Calculated properties

Within GGA-PBEsol, MgAl2GeN4 in I-4 is found to have a modulus of rigidity (Hill average) of 101.3 GPa, a Hill Young's modulus E_H of 256.2 GPa, a C11 of 253.3 GPa, a C12 of 144.8 GPa and a C13 of 143.4 GPa.

AlAs (+2% equibiaxial strain in (111), other strain components zero) was studied in PBEsol+D4, where its strain energy per atom equals 9.922 meV/atom and its mean biaxial stress (tension positive) equals 3.394 GPa.

NaCuC2 in P4/mmm (-1% biaxial strain in the (110) plane) was studied in r²SCAN+D4, where its mean atomic volume equals 16.5 Å³ per atom.

Ca2AuSb in P4/mmm was studied in AM05, where its lowest zone-center optical phonon frequency (negative if imaginary) equals 38.38 cm^-1.